DFT results

Na5Nd4Si4O16F (I-4), P incorporated on the Si sublattice (PSi) / r2SCAN with HSE06 band edges / unpaired-electron count n_unp at a net charge of +1: 0.00 / unpaired-electron count n_unp at a net charge of 0: 1 / unpaired-electron count n_unp at a net charge of -1: 0.00
gallium vanadate (C2/m), vacancy on the O sublattice (v_O), Wyck. 4i, x/a = 0.14, y/b = 0, z/c = 1.0 / r2SCAN with HSE06 band edges / unpaired-electron count n_unp at a net charge of +2: 0.00 / unpaired-electron count n_unp at a net charge of +1: 1
TiSnO4 (titanium tin oxide) (Cm), Al incorporated on the Ti sublattice (AlTi), Wyckoff position 2a (0, 0, 0) / r2SCAN with HSE06 band edges / unpaired-electron count n_unp at a net charge of +1: 0.00 / unpaired-electron count n_unp at a net charge of 0: 1 / unpaired-electron count n_unp at a net charge of -1: 0.00
Rb2MoO2F4 (Ama2), Rb vacancy, site 4b at 0.25 0.05 0 / r2SCAN with HSE06 band edges (remark: further charges may be stable) / unpaired-electron count n_unp at a net charge of 0: 1 / unpaired-electron count n_unp at a net charge of -1: 0.00
KSi2P3 (C2/c), vacancy on the K sublattice (VK), on the 8f position with (x, y, z) = (0.08, 0.19, 0.07) / r2SCAN with HSE06 band edges (remark: further charges may be stable) / unpaired-electron count n_unp at a net charge of 0: 1 / unpaired-electron count n_unp at a net charge of -1: 0.00
Mg3MoN4 (magnesium molybdenum nitride) (Pmn2_1), Mo interstitial (Mo_i) / r2SCAN with HSE06 band edges (remark: further charges may be stable) / unpaired-electron count n_unp at a net charge of +5: 1 / unpaired-electron count n_unp at a net charge of +4: 0.00 / unpaired-electron count n_unp at a net charge of +3: 1 / unpaired-electron count n_unp at a net charge of +2: 2 / unpaired-electron count n_unp at a net charge of +1: 1 / unpaired-electron count n_unp at a net charge of 0: 0.00
BaDy2PdO5 (barium dysprosium palladium oxide) (P4/mbm), K incorporated on the Ba sublattice (KBa) / r2SCAN with HSE06 band edges (remark: further charges may be stable) / unpaired-electron count n_unp at a net charge of 0: 1 / unpaired-electron count n_unp at a net charge of -1: 0.00
V2O3(SeO4)2 (C2/c), interstitial H / r2SCAN with HSE06 band edges / unpaired-electron count n_unp at a net charge of +1: 0.00 / unpaired-electron count n_unp at a net charge of 0: 1